According to HISS, a Zr$_{3}$Hf$_{2}$ScN$_{6}$(010) slab (space group C2/m, monoclinic) (4.8 Å thick) has a calculated energy gap of 0.00 eV.